Compound & Space group & System & Theory & Remark & Result \\
\hline
orthorhombic Si8C7Ge & Amm2, orthorhombic & N-for-C substitution (NC) (site 1 of 4), 1 out of 14 & PET-MAD-S 1.6 (machine-learned potential) & - & substitution energy -0.61 eV \\
tetragonal TaHfC2 (001) & P4/nmm, tetragonal & 9.0 Å thick layer & r²SCAN+SOC & - & density of states within about 0.2 eV of the Fermi level 0.260 states/eV per atom \\
orthorhombic ordered Ga0.5Al0.5P0.25As0.75 & Amm2, orthorhombic & - & HSE06 & - & theoretical widest gap near the Fermi level 1.965 eV; theoretical gap between filled and empty levels 1.965 eV \\
CoPtSn8 & C222 & - & r2SCAN & - & mean distance from Co to its 8 nearest neighbours 2.686 Å \\
orthorhombic PtMg2Ca & Pnma, orthorhombic & Li-for-Mg substitution (LiMg), 1 out of 16 & OFR2 & - & density of states within about 0.4 eV of the Fermi level 0.483 states/eV per atom \\
ZrSc7Si & Fmm2 & - & HSE06 & - & density of states within about 0.4 eV of the Fermi level 1.019 states/eV per atom; energy of mixing from Sc8Si and Zr8Si in the I4/mmm structure -6.632 meV/atom \\
tetragonal MnTiSc2Si2 (001) & P-4m2, tetragonal & 14.1 Å thick layer & r2SCAN & doubtful & density of states within about 0.2 eV of the Fermi level 0.508 states/eV per atom; spin polarisation near the Fermi level -22.77 %; largest spin moment on one atom 3.118 μB \\
VCdI4 & - & sheet & HSEsol & - & electron affinity 3.98 eV \\
BaHfP2 & R-3m & (11-20) surface, 3.9 Å film & HSE06 & doubtful: it includes the strain energy of another functional's geometry & surface energy 0.57 J/m2 \\
hexagonal Cu3Rh3Ir (0001) & P63/m, hexagonal & 10.8 Å thick layer & r2SCAN & - & work function 5.15 eV \\
monoclinic V2Ta2C3 (001) & C2/m, monoclinic & 10.0 Å thick layer & r2SCAN & - & mean distance to the nearest neighbour 2.019 Å; distance between the film's outermost nuclei 8.240 Å; shortest distance between two atoms 1.900 Å \\
hexagonal MoTaN2 (11-20) & P-6m2, hexagonal & 5.7 Å thick layer & PBEsol & - & work function 3.84 eV \\